Sr2ZrTiO6 (P4/m) was studied in WC (remark: doubtful: it includes the strain energy of another functional's geometry), where its alloy formation enthalpy from the P4/mbm parent compounds SrTiO3 and SrZrO3 equals 23.67 meV per atom.